{"compound": "RuCo2GeSi2", "space_group": "Amm2", "system": "+1% uniaxial strain along [001]", "method": "PBEsol", "total magnetic moment per atom [μ_B/atom]": 0.22}
{"compound": "Co₃Ir", "space_group": "No. 156", "method": "optB88-vdW", "total magnetic moment per atom [μ_B/atom]": 1.19}
{"compound": "Ir2NiCu5", "space_group": "C2/m", "system": "on the lattice of Co2NiCu5", "method": "PBEsol", "total magnetic moment per atom [μ_B/atom]": 0.00}
{"compound": "VSn3S7Se", "space_group": "P3m1", "system": "-3% biaxial strain in the (0001) plane", "method": "HSE06+D3(BJ)", "total magnetic moment per atom [μ_B/atom]": 0.09}
{"compound": "TaMnCu₆", "space_group": "No. 123", "method": "rVV10", "total magnetic moment per atom [μ_B/atom]": 0.47}
{"compound": "CuAgIrBr6", "space_group": "R3", "system": "-2.4% biaxial strain in the (0001) plane", "method": "optPBE-vdW", "remark": "doubtful: the smearing may have much effect on the result", "total magnetic moment per atom [μ_B/atom]": 0.10}
{"compound": "BaCoS₂O₈", "space_group": "No. 148", "method": "WC", "total magnetic moment per atom [μ_B/atom]": 0.25}
{"compound": "Ti₂NbCu₆Al₃", "space_group": "No. 123", "method": "r2SCAN", "total magnetic moment per atom [μ_B/atom]": 0.15}
{"compound": "Co₃Ru₂", "space_group": "No. 123", "method": "r²SCAN+rVV10", "total magnetic moment per atom [μ_B/atom]": 1.08}
{"compound": "Cs₂Eu₂PAs", "space_group": "No. 99", "system": "lattice parameters set to Cs₂Ca₂PAs values", "method": "HSE06", "total magnetic moment per atom [μ_B/atom]": 2.33}
{"compound": "Fe2AlGe", "space_group": "P4/mmm", "system": "P4/mmm order with 67% unlike pairs", "method": "PBEsol", "total magnetic moment per atom [μ_B/atom]": 0.01}
{"compound": "MnCo₂Sn", "space_group": "No. 139", "method": "PBEsol", "remark": "not the ground state", "total magnetic moment per atom [μ_B/atom]": 0.00, "lab value": "MnCo2Sn (Fm-3m): saturation moment per atom 1.27 μB"}
{"compound": "CaLa₂IrO₆", "space_group": "No. 148", "method": "GAM", "total magnetic moment per atom [μ_B/atom]": 0.10}
{"compound": "CaFeCoSiGe", "space_group": "P4mm", "method": "vdW-DF2", "total magnetic moment per atom [μ_B/atom]": 0.17}
{"compound": "OsF₂I₂", "space_group": "No. 65", "method": "PBE0", "total magnetic moment per atom [μ_B/atom]": 0.00}
{"compound": "VBr3", "space_group": "C2/m", "system": "spins alternating (100) planes", "method": "r2SCAN", "total magnetic moment per atom [μ_B/atom]": 0.00}
{"compound": "YFe2NiGa4", "space_group": "R-3m", "method": "HSE03", "total magnetic moment per atom [μ_B/atom]": 0.68}
{"compound": "FeOI", "space_group": "No. 13", "method": "optB88-vdW", "total magnetic moment per atom [μ_B/atom]": 0.00}
{"compound": "RbIrAsO₆", "space_group": "No. 149", "method": "PBEsol+SOC", "total magnetic moment per atom [μ_B/atom]": 0.11}
{"compound": "TaNbCo4", "space_group": "P-6m2", "method": "HSE12s", "total magnetic moment per atom [μ_B/atom]": 1.61}
{"compound": "Be₅Fe", "space_group": "No. 216", "system": "+3% uniaxial deformation along [001], cell otherwise fixed", "method": "HSE06", "total magnetic moment per atom [μ_B/atom]": 0.39}
{"compound": "Y3Co7Cu2", "space_group": "R-3m", "system": "on the lattice of Y3Co7Pt2", "method": "PBEsol", "total magnetic moment per atom [μ_B/atom]": 0.62}
{"compound": "RaMnWO₆", "space_group": "No. 149", "system": "pressure: 6 GPa", "method": "HSE12s", "total magnetic moment per atom [μ_B/atom]": 0.33}
{"compound": "ThCr2Si2-type NpCo₂Si₂", "method": "PBEsol+SOC", "total magnetic moment per atom [μ_B/atom]": 0.00}
{"compound": "FeCoSi", "space_group": "Pnma", "system": "at 7.5 GPa", "method": "HSE06", "remark": "doubtful: the cells may be in different spin or electronic states, so their differences needn't come from the stated change", "total magnetic moment per atom [μ_B/atom]": 1.12}
{"compound": "Pb₂FeMoO₆", "space_group": "No. 225", "method": "r2SCAN", "total magnetic moment per atom [μ_B/atom]": 0.40}
{"compound": "Al₅MoRh₄", "space_group": "No. 123", "system": "lattice parameters set to Ti₅MoRh₄ values", "method": "SCAN", "total magnetic moment per atom [μ_B/atom]": 0.13}
{"compound": "MgNbFe₂", "space_group": "No. 225", "method": "MN15-L", "total magnetic moment per atom [μ_B/atom]": 1.20}
{"compound": "epsilon carbide (Fe₃C)", "system": "-2.25% biaxial (0001) strain at constant perpendicular cell length", "method": "PBEsol", "total magnetic moment per atom [μ_B/atom]": 1.26, "lab value": "unstrained Fe3C (cementite, Pnma): saturation moment per atom 1.2 μB (291 K, average per Fe atom at 18 C)"}
{"compound": "FeAlSn", "space_group": "I4mm", "method": "LDA+SOC", "total magnetic moment per atom [μ_B/atom]": 0.32}
{"compound": "TaFeCo₄", "space_group": "No. 216", "method": "SCAN+rVV10", "total magnetic moment per atom [μ_B/atom]": 1.39}
{"compound": "monoclinic iron(III) niobate", "space_group": "No. 13", "system": "+2% biaxial (001) strain at constant perpendicular cell length", "method": "HSE06", "total magnetic moment per atom [μ_B/atom]": 0.83}